crystal; system; method; remark; ΔG‡(25 °C, largest rise from reactants or any earlier minimum) [kJ/mol]; log10 of the Eyring rate constant per bond (s⁻¹) at 25 °C and 1 M etchant
Si-Si scission by HF2⁻(aq) (Si model cluster: SiF3-SiH2OH); plus 3 explicit H2O, etchant conc. 1 M, proceeding associatively; DLPNO-CCSD(T)/CBS//B3LYP-D4 plus ωB97M-V/SMD solvation; this method missed its lab check; 53.5; 3.4